Computed values

When Ga1 Ti3 Zn2 (space group Cmmm) is calculated with DFT (PBEsol), the B_0 is 126 GPa.